Calculated properties

[r2SCAN+D3(BJ)-ATM] InGaAl2O6 in C2/c, No. 15: formation energy = -2.56 eV atom⁻¹
[PBEsol] Ga4BAs5 in R3m, Si substituting for B, 1 in 4: calculated energy separation between the highest filled and lowest empty states = 0.000 eV
[HSE06] UPtGa in P-62m, No. 189: D(E) averaged from about 0.4 eV below to about 0.4 eV above EF = 0.407 states/eV per atom, spin polarization ratio near the Fermi energy = 12.91 %, maximum local spin moment = 2.089 μB
[BEEF-vdW] NiAl3 in Pnma, (001) surface, 4.8 Å film (remark: doubtful: it includes the strain energy of another functional's geometry): surface energy = 1.28 J m⁻²
[PBEsol] Ba3Pd2Ag7 in R-3m: calculated electronic band gap = 0.00 eV
[HSE06] ZrTaAlC in Imm2, No. 44 (remark: doubtful: it includes the strain energy of another functional's geometry): E_mix (ref. Ta2AlC and Zr2AlC, both P63/mmc) = -10.94 meV per atom
[MS-PBEl] YAgSe2 (11-20) in P-3m1, No. 164, 12.1 Å film: calculated electronic band gap = 1.73 eV
[r2SCAN+SOC] Zr6GeSb2 (10-10) in P-62m, No. 189, 6.5 Å film: work function Φ = 3.73 eV
[PET-OMat-S+D3(BJ) (machine-learned potential)] ZnHg2Se3 in Cm, No. 8: isotropic shear modulus μ (Hill approximation) = 16.82 GPa, Hill Young's modulus EH = 45.53 GPa, Poisson's ratio (Voigt–Reuss–Hill average) = 0.354, longitudinal sound speed in the polycrystalline material = 3.210 km s⁻¹, polycrystalline transverse sound velocity = 1.528 km s⁻¹, elastic-constant Debye temperature TD = 170.5 K
[r2SCAN] In2Ga2P3As in P1, No. 1, Cd-on-Ga substitution (Cd_{Ga}) (site 3 of 4), 1 in 8: unit cell dimension a = 4.040 Å, unit-cell parameter b = 7.028 Å, c-axis lattice parameter = 14.05 Å, mean distance between the dopant and its 4 nearest neighbours = 2.548 Å, change in average atomic volume = 1.194 %
[PET-OMat-S (machine-learned potential)] Nb3VCu8 in C2/m, No. 12: incompressibility = 155 GPa
[r2SCAN] La3RhAl3Sn2 in P-62m, (10-10) surface, 12.9 Å film: surface energy = 0.86 J m⁻²